Computed values

gaseous Nb(NtBu) (name: (tert-butylimido)niobium) was studied in B2GP-PLYP-D3(BJ)//ωB97X-D3(BJ) (remark: not checked against measurements; spin-contaminated), where its vertical ionization energy equals 6.43 eV, its vertical electron affinity equals 0.72 eV, its adiabatic electron affinity equals 0.77 eV and its anion vertical detachment energy equals 0.77 eV. gaseous Mo(CH2CHCH2)(CH3)(CO)2 was studied in ωB97X-D3(BJ), where its dipole moment equals 4.06 D. the gas-phase dissociative ionization e⁻ + Mo(CNMe) → Mo⁺ + CNMe + 2 e⁻ (CNMe: methyl isocyanide) was studied in ωB97M-V//ωB97X-D3(BJ) (remark: not checked against measurements; a ground state's spin is unsure), where its thermochemical threshold energy at 0 K equals 7.39 eV. A Hf atom (bonded to 6 O at 2.00 to 2.13 Å; 3.8 Å into the amorphous Hf0.5Zr0.5O2 from the SiO2/Hf0.5Zr0.5O2 interface nearest the channel's lower face) in a stack of Hf0.5Zr0.5O2/SiO2 on Si(001) was studied in HSE06 ΔSCF (remark: atoms' shifts narrowly missed their lab check; one small model of the interface; a final state kept from drawing electrons into an empty level; the frozen core made Hf's shifts 21% too large in test molecules), where its core-level Hf 4f binding-energy shift (relative to the mean line inside the amorphous Hf0.5Zr0.5O2) equals -0.33 eV. a slab model of the orthorhombic Pca21 HfO2 (001) surface (free-standing, 6 cation layers) (polar axis c, with 2 × (OH⁻ added on the positive face and H⁺ added on the negative face) per 26 Å² cell, faces named by its polarization as cut) was studied in r2SCAN+rVV10 (remark: not checked against measurements; the film left that phase as it relaxed, and what it became depends on the search), where its mean bond length of O bound to 2 cations (at the polarization's positive face) equals 1.99 Å, its mean Bader charge of O bound to 2 cations (at the polarization's positive face) equals -1.27 e, its mean bond length of O bound to 3 cations (at the polarization's positive face) equals 2.10 Å, its mean Bader charge of O bound to 3 cations (at the polarization's positive face) equals -1.32 e, its mean bond length of OH bound to 2 cations (at the polarization's positive face) equals 2.17 Å and its mean Bader charge of OH bound to 2 cations (at the polarization's positive face) equals -0.67 e. vacant O site in amorphous In–Zn oxide (In:Zn = 1:5) (mean over 4 sites with 1 In + 3 Zn around the O site) was studied in HSE06 (remark: a learned potential made the glass; not checked against measurements), where its lowest single-hop barrier (charge +2, the vacancy moves) equals 0.79 eV. Within rev-vdW-DF2//r2SCAN+rVV10, the reaction O-H* + AsH3 → O-AsH2* + H2 on amorphous Al2O3 surface with an OH density of 7.2 nm⁻² (1.11 nm² cell) (remark: not checked against measurements; a product has no bond to the surface, and might desorb; includes a surface proton's move; one patch of a glass that a learned potential made; the slab has a lower form) is found to have a reaction energy (from the separated reactants to the adsorbed products) of 0.32 eV, a reaction energy (from the separated reactants to the separated products) of 0.43 eV, a reaction energy (from the separated reactants to the separated products, with the surface annealed) of 0.07 eV and a desorption energy of the gaseous product of 0.12 eV. the gas-phase dissociation GaH2(OSiMe3)⁺ → GaH(OSiMe3) + H⁺ was studied in ωB97M-V//ωB97X-D3(BJ) (remark: not checked against measurements), where its dissociation energy at 0 K equals 7.86 eV. single Cu atom on suspended pristine single-layer h-BN, 2% biaxial tension applied was studied in rev-vdW-DF2 on r2SCAN+rVV10 geometries (remark: the same calculation in r2SCAN+rVV10 missed its lab check), where its binding energy (at its deepest site, against the free atom, positive if bound) equals 0.38 eV and its energy relative to the free atom (at the transition state for passing through) equals 5.93 eV. Within r2SCAN+rVV10//rev-vdW-DF2, the reaction Al(Me-amd)(CH3)* → Al(Me-amd)* + CH3* on Ru(0001) (Me-amd: N,N'-dimethylacetamidinate) (remark: the same calculation in rev-vdW-DF2 missed its lab check; no saddle, as the path falls straight to the products) is found to have an energy of the proposed path's top above the adsorbed reactant of 0.45 eV. The point defect H_N in β-Si3N4 (2c (on the threefold axis) N site, charge +2, no free-carrier scattering, 1e20 defects/cm³, averaged over directions) was studied in HSE06 (partly with r2SCAN force constants) + T-matrix and Boltzmann transport (remark: the same calculation in r2SCAN missed its lab check on dopants that give free carriers; the defect's scattering is probably a little low; this method makes the pure crystal's conductivity far too high; a defect's relative effect may be much too large; rough, as a distortion around the defect is nearly unstable), where its reduction of the lattice thermal conductivity at 300 K equals 54 %. The 11 O atoms (those within 4 Å of the defect) at an O vacancy (charge +2; the missing O was bonded to 2 In and 2 Zn; nearest metals Zn at 2.2 Å, In at 2.3 Å, In at 2.4 Å, Zn at 2.5 Å and Zn at 3.4 Å) in amorphous InGaZnO4 was studied in r2SCAN (remark: not checked against measurements; a learned potential made the glass; without the cell's charged background, about 0.2 eV higher per unit of positive charge), where its mean initial-state O 1s binding-energy shift (relative to the same atoms without the defect) equals 0.31 eV. The V_Si-Sb_Si associate in diamond cubic Si (net spin 0 μB at charge +1 and 1 μB at charge 0) was studied in r2SCAN (remark: the spin is unsure; this method missed its lab check), where its transition level above valence band (+1/0) equals 0.03 eV and its transition level below conduction band (+1/0) equals 0.74 eV. Within RPBE//rev-vdW-DF2, CCC/C54-TiSi2(111) (Si-terminated) (remark: the same calculation in rev-vdW-DF2 missed its lab check; the surface itself rearranges) is found to have a formation energy (against CH4(g) and H2(g)) of 6.10 eV. the reactant complex (RC) for MoO2Br2 + Si(NH2)3 → MoO2Br + SiBr(NH2)3 in the gas phase (doublet; second reactant: a molecular model of a K centre, which is a threefold Si with an unpaired electron; surface modeled: silicon nitride) was studied in ωB97X-D3(BJ), where its entropy at 298 K and 1 bar relative to the separated reactants equals -202.9 J/(mol K), its Mo-N distance (additional bond between the two reactants) equals 2.43 Å, its Mo-N Mayer bond order (additional bond between the two reactants) equals 0.32, its total Hirshfeld charge on the first reactant's atoms equals -0.26 e and its net spin population on the first reactant's atoms equals 0.07. Within detailed balance with unit sticking on optB88-vdW//rev-vdW-DF2, CH3C(CH3)NH on N/Ti-terminated TiN(100) (remark: the same calculation in rev-vdW-DF2 missed its lab check on binding energies) is found to have a log10 of the desorption rate constant in s⁻¹ (200 °C) of 5.6, a log10 of the desorption rate constant in s⁻¹ (300 °C) of 7.5 and a log10 of the desorption rate constant in s⁻¹ (400 °C) of 8.8.